Computed values

Calculations on Ca2LaPt2PdGa3 [Amm2] (at 6 GPa) with DFT-PBEsol yield a density of electronic states g(E) within roughly 0.2 eV on either side of the Fermi level of 0.535 states/eV per atom. Calculations on Pt$_2$AuSn$_4$ [R-3m] with r2SCAN+rVV10 yield a density of electronic states g(E) within roughly 0.2 eV on either side of the Fermi level of 0.304 states/eV per atom. With DFT-r2SCAN, we obtain for TiMn$_2$Fe$_5$ [I4/mmm] (biaxial ε$_∥$ = -3%, (001) plane) (remark: doubtful) a V/N of 12.6 Å³ per atom. With DFT-HSE06, we obtain for Au$_2$ScInS$_4$ [P222$_1$] a V/N of 24.8 Å³ per atom. With TPSS, we obtain for Sb$_4$SSe$_5$ [C2/m] a calculated bandgap energy of 0.00 eV. Calculations on RbOsF$_6$ [R-3m] with DFT-r2SCAN yield a mass per unit volume of 4.969 g/cc, a mean nearest-neighbor separation of 2.028 angstrom, a lattice parameter along the a axis of 7.713 angstrom, a cell parameter along the c axis of 7.583 angstrom and a mean Os-site bond distance (CN = 6) of 1.900 angstrom. Calculations on UCo$_2$Ge$_2$ [I4/mmm] (ε$_{biax}$ = +2.4% in the (001) plane, all other strains zero) with DFT-PBEsol yield a density of electronic states g(E) within roughly 0.2 eV on either side of the Fermi level of 1.794 states/eV per atom, a degree of spin polarisation around E$_F$ of 68.06 %, a largest single-site spin moment (m$_{max}$) of 1.707 Bohr magnetons, a strain energy per atom of 16.57 meV atom⁻¹ and a direction-averaged in-plane stress σ$_{ip}$ (positive for tension) of 7.104 GPa. Calculations on MgTaAu$_6$ [P4/mmm] with DFT-HSE06 yield a calculated bandgap energy of 0.00 eV. Calculations on β-O [R-3m] with mBEEF yield a largest single-site spin moment (m$_{max}$) of 0.840 Bohr magnetons. With PET-MAD-S 1.6 (machine-learned potential), we obtain for Sc$_4$PAsBi$_2$ [Imma] (C2/m chemical order, 46% hetero-pairs) an enthalpy of formation of -1.24 eV/atom. With v2-sregTM, we obtain for W$_3$Au [Pm-3n] ([111] axis strained uniaxially by -0.8%) (remark: doubtful) a density of electronic states g(E) within roughly 0.2 eV on either side of the Fermi level of 0.625 states/eV per atom. Calculations on MgNiGaO$_4$ [Imma] (biaxial ε$_∥$ = +1%, (100) plane) with DFT-PBEsol yield a density of electronic states g(E) within roughly 0.4 eV on either side of the Fermi level of 0.250 states/eV per atom, a degree of spin polarisation around E$_F$ of 61.02 %, a largest single-site spin moment (m$_{max}$) of 0.728 Bohr magnetons, a strain energy per atom of 1.947 meV atom⁻¹ and a direction-averaged in-plane stress σ$_{ip}$ (positive for tension) of 3.404 GPa. With DFT-HSE06, we obtain for LaPdSi2 [Cmcm] a V/N of 19.5 Å³ per atom. With DFT-HSE06, we obtain for Mn$_2$FeCoC$_4$ [I-4] ([001] axis strained uniaxially by -3.6%) (remark: doubtful) a V/N of 10.2 Å³ per atom. Calculations on Ba4SrPbN2Bi2 [Cmmm] with DFT-r2SCAN yield a Voigt–Reuss–Hill shear modulus of 25.93 GPa, a VRH-averaged elastic modulus E of 64.70 GPa, a Poisson's ratio ν$_H$ in the Hill approximation of 0.247, an isotropic aggregate V$_P$ of 3.395 km s⁻¹ and a speed of sound (shear waves, polycrystal) of 1.967 km s⁻¹. Calculations on MnCN$_2$ [P6$_3$/mmc] with SevenNet-l3i5 (machine-learned potential) (remark: not the ground state) yield an enthalpy of formation of -0.08 eV/atom. With DFT-r2SCAN, we obtain for TiCuPtAl [F-43m] a V/N of 14.3 Å³ per atom. With DFT-r2SCAN, we obtain for MgTe [P4$_2$/mnm] ([100] axis strained uniaxially by -1%) a calculated bandgap energy of 3.09 eV. Experimentally, unstrained MgTe (phase not stated) has a band gap of 3.49 eV. Calculations on C$_8$H$_{26}$Al$_2$N$_4$ [P-1] with r2SCAN+D3(BJ) (remark: doubtful: the cell isn't fully relaxed) yield an effective mass of electrons of 1.11 mₑ. With r2SCAN+D3(BJ), we obtain for C$_7$H$_3$AtN$_4$ [P2$_1$] (at a pressure of 1.5 GPa) a calculated smallest direct gap of 2.340 eV. Calculations on CuInC$_4$N$_4$ [P-43m] with DFT (LDA) yield a calculated bandgap energy of 3.18 eV. Calculations on Sr$_2$Ni$_4$Si$_3$ [I-4m2] with DFT-r2SCAN yield a net magnetization of 0.12 μ_B/atom. Calculations on Ag$_2$CuIn$_2$ [C2/m] with DFT-PBEsol yield a density of electronic states g(E) within roughly 0.2 eV on either side of the Fermi level of 0.301 states/eV per atom. With DFT-r2SCAN, we obtain for CdHgTiSe$_4$ [I-4] a mass per unit volume of 5.724 g/cc, a mean nearest-neighbor separation of 2.484 angstrom, a lattice parameter along the a axis of 5.832 angstrom, a cell parameter along the c axis of 11.54 angstrom and a mean Hg-site bond distance (CN = 4) of 2.683 angstrom. Calculations on RbInAs [C2/m] with DFT-r2SCAN yield an enthalpy of formation of -0.57 eV/atom. With DFT-r2SCAN, we obtain for Ba$_3$Ga$_4$Pb$_2$ [C2/m] a mass per unit volume of 6.389 g/cc, a mean nearest-neighbor separation of 2.907 angstrom, a lattice parameter along the a axis of 13.15 angstrom, a b of 4.619 angstrom, a cell parameter along the c axis of 9.496 angstrom and a β (conventional cell) of 94.99 °. Calculations on SrZrO$_3$ [Cmcm] ([100]–[001] shear strain: +5.4%) with DFT-PBEsol yield an effective mass of electrons of 0.61 mₑ. Calculations on Mo$_3$GaC$_2$ [P6$_3$/mmc] with GAM yield a V/N of 12.2 Å³ per atom. Calculations on MgZn6Se5Te2 [R3m] with BEEF-vdW (remark: doubtful: it includes the strain energy of another functional's geometry) yield an enthalpy of formation of -0.67 eV/atom. With PBEsol+DMFT, we obtain for Mn$_3$IrRhSe$_8$ [Cm] (at a pressure of 2 GPa) (remark: not the ground state) a highest long-lived on-site d-electron moment in the paramagnetic (PM) phase of 3.919 Bohr magnetons and a largest instantaneous d-electron local moment of 4.028 Bohr magnetons. Calculations on AgAuGaBO4 [I-4] with DFT-r2SCAN yield a V/N of 11.4 Å³ per atom. With DFT (LDA), we obtain for Ta$_5$Hf$_3$ [P4/mmm] (with the lattice vectors of Ta$_5$Nb$_3$) a density of electronic states g(E) within roughly 0.2 eV on either side of the Fermi level of 1.437 states/eV per atom.